Computed values

Compound  Case  Functional  Remark  Peak total electron-impact ionization cross section [Å²]  Electron energy at the peak of the ionization cross section [eV]
gaseous GeH3(NiPr2)  name: (diisopropylamino)germane  binary-encounter-Bethe (BEB) theory on Hartree-Fock orbitals with an ωB97M-V threshold  not checked against measurements  22.4  73